{"compound": "cubic K₂RbP", "space_group": "Fm-3m, cubic", "system": "temperature: 600, carriers: holes, doping: 21", "method": "AMSET in r2SCAN with spin-orbit coupling", "Seebeck coefficient α from AMSET at a p-type doping level of 10²¹ cm⁻³ and 600 K [uV/K]": 226}